First-principles data

| crystal | case | theory | remark | E_act vs. separately adsorbed reactants [eV] |
|---|---|---|---|---|
| reaction ZrCp2Cl2* + H* → ZrCp2Cl* + HCl* on Al-terminated D023-ZrAl3(110) | - | rev-vdW-DF2 | this method missed its lab check; the path's real top is probably higher; only an estimate, as no saddle converged | 1.63 |
| AlH(CH3)2Cl* + RuCl(CO)3* -> Al(CH3)2Cl* + RuHCl(CO)3* on Al/Ru-terminated RuAl (110) | - | rev-vdW-DF2 | this method missed its lab check; the path's real top is probably higher; only an estimate, as no saddle converged | 1.81 |
| the reaction Ir(MeCp)(cod)* + O* → Ir(MeCp)* + cyclo[CH(O)CH2CH2CHCHCH2CH2CH]* on Ir(100) | cod: 1,5-cyclooctadiene | rev-vdW-DF2 | this method missed its lab check; the path may rise further; only an estimate, as no saddle converged; further bonds break past the saddle | 2.34 |
| the reaction Rh(acac)(cod)* + O* → Rh(CH3C(O)CHC(CH2)O)(cod)* + OH* on Rh(111) precovered with 5.1 O per nm² | 1.57 nm² cell, acac: acetylacetonate, cod: 1,5-cyclooctadiene | rev-vdW-DF2 | this method missed its lab check on clean surfaces' barriers | 0.75 |
| reaction Ru(CH2CHCH2)2(cod)* + H* → Ru(CH2CHCH2)(cod)* + CH3CHCH2* on Ru(0001) precovered with 10.1 H per nm² | 1.59 nm² cell, cod: 1,5-cyclooctadiene | optB88-vdW//rev-vdW-DF2 | the same calculation in rev-vdW-DF2 missed its lab check on clean surfaces' barriers; the search may have missed a lower arrangement of the layer; only an estimate, as no saddle converged | 1.30 |